First-principles data

Crystal & Symmetry & System & Theory & Remark & Result & experimental value \\
\hline
TiCr3O6 & R3 & - & DFT (PBEsol) & - & average volume per atom 9.5 Å³/atom & - \\
PtCuAl & Imma & - & DFT (PBE) & doubtful: it includes the strain energy of another functional's geometry & E_f -0.33 eV per atom & - \\
Ba3HfO5 & I4/mcm & - & DFT (PBE) & - & average volume per atom 19.3 Å³/atom & - \\
Cu3Au5 & I4/mmm & -2.4% uniaxial strain along [110] & EAM (force field) & - & E_strained − E_unstrained 1.786 meV/atom; uniaxial tensile stress (negative in compression) -1.637 GPa & - \\
MgHfH3 & Cmcm & - & AM05 & doubtful: it includes the strain energy of another functional's geometry & E_f -0.23 eV per atom & - \\
Ba-122 (barium iron arsenide) & - & +2% biaxial strain in the (001) plane & DFT (PBE) & - & electronic DOS in a window of about ±0.2 eV centered on the Fermi energy 0.534 states/eV per atom & - \\
MgCuO2 & P21/m & - & r2SCAN meta-GGA & - & average volume per atom 9.8 Å³/atom & - \\
Fe5Co2Pt3 & P4/mmm & - & DFT (PBE) & - & DOS at E_F 0.778 states/eV per atom; DOS spin polarization near E_F -54.92 %; highest spin magnetic moment among all atomic sites 3.048 μ_B & - \\
InAlO3 & R32 & -3.6% biaxial strain in the (10-10) plane & DFT (PBE) & - & average volume per atom 10.5 Å³/atom & - \\
orthorhombic GeS & Pnma & - & DFT (PBE) & doubtful: it includes the strain energy of another functional's geometry & E_f -0.27 eV per atom & formation enthalpy = -69 kJ/mol (orthorhombic) \\
GeHf5N8 & I-4 & -1.5% biaxial strain in the (001) plane & DFT (PBE) & - & calculated bandgap 1.74 eV & - \\
ordered Si2.5Ge0.5P4 & Pm & - & PET-MAD-S 1.6 (machine-learned potential) & without LO-TO splitting & highest Γ-point phonon frequency 545 1/cm & - \\